First-principles data

At the r2SCAN+rVV10 level, a Ni atom (in C3NiO3; bonded to 3 C, and to 3 Al of the surface) of the adsorbed product of the step Ni(CO)4 → Ni(CO)3* + CO* on clean Al(111) (adsorbed at an areal density of 0.91/nm²) (remark: the product may have lower forms) shows a bond length Ni-C of 1.78 Å, a shortest bond length Ni-Al (to the surface) of 2.61 Å, a longest bond length Ni-Al (to the surface) of 2.64 Å and a height above the adsorbate-free surface's top heavy atom of 2.1 Å.